Computed values

aminated monoclinic HfO2(001) (bridging NH2: 3.8 nm⁻², bridging OH: 3.8 nm⁻²), surface Hf atom (bonded to 5 O and N, and to N of the adsorbate; 1.2 Å below the adsorbate-free surface's top heavy atom) beside intact adsorbed aniline, coverage 0.95 per nm² by PBEsol ΔSCF on r2SCAN+rVV10 geometries (remark: its lab check passed, but had no case like this; the surface is metastable, as it has a lower form; less sure for a transition metal in a compound) -> core-level Hf 4f7/2 binding-energy shift (relative to the substrate's own line) -0.22 eV